Calculated properties

Calculations on Cd_Au (6-fold site) in Au4PdY [R3m, rhombohedral] (with 6.25% cadmium) with DFT (r2SCAN) yield an average DOS within approximately ±0.4 eV of the Fermi level of 0.409 states/eV per atom.